DFT results

tetragonal In2PSb in P-4m2, [100]–[001] shear strain: +1.2% by DFT-PBEsol => softest optical mode frequency at q = 0 (negative if unstable) 43.85 cm-1
rutile titania in P42/mnm, (001) plane strained biaxially by +0.75% by DFT-PBEsol (remark: doubtful) => softest optical mode frequency at q = 0 (negative if unstable) 25.57 cm-1
VNbC in P2/m by PET-OMat-S (machine-learned potential) => softest optical mode frequency at q = 0 (negative if unstable) 177.0 cm-1
monoclinic ZrTi3Si4 in Pm by PET-OMat-S (machine-learned potential) => softest optical mode frequency at q = 0 (negative if unstable) 159.1 cm-1
cubic SrTiO3 in Pm-3m by DFT (LDA) (remark: doubtful) => softest optical mode frequency at q = 0 (negative if unstable) -36.82 cm-1
Hg2SSe in P3m1, +2.4% biaxial strain in the (0001) plane by DFT-PBEsol => softest optical mode frequency at q = 0 (negative if unstable) 23.27 cm-1
tetragonal Ge2SeTe in P4/mmm by MACE-MPA-0 (machine-learned potential) => softest optical mode frequency at q = 0 (negative if unstable) -110.6 cm-1
rhombohedral ScLa2AlO6 in R3 by SevenNet-l3i5 (machine-learned potential) => softest optical mode frequency at q = 0 (negative if unstable) 109.4 cm-1
cubic barium fluoride in Fm-3m, at the lattice parameters of SrF2 by PET-OMat-S (machine-learned potential) => softest optical mode frequency at q = 0 (negative if unstable) 276.9 cm-1
2H-SiC in P63mc by DFT-PBEsol => softest optical mode frequency at q = 0 (negative if unstable) 253.4 cm-1, mean clamped-ion dielectric constant 7.156, long-wavelength index of refraction (isotropic average) 2.675, n_e − n_o 0.070 [lab value: electronic permittivity 6.51 (2H, in the basal plane), refractive index 2.6686 (2H, at 500 nm); SiC (hexagonal (synthetic moissanite), P63mc): size of the birefringence 0.043 (single crystal, at 589 nm)]
β-cuprous chloride, (0001) plane strained biaxially by +1.5% by DFT (LDA) => softest optical mode frequency at q = 0 (negative if unstable) 28.58 cm-1
cubic AuSn3 in Pm-3m by DFT-PBEsol => softest optical mode frequency at q = 0 (negative if unstable) 36.23 cm-1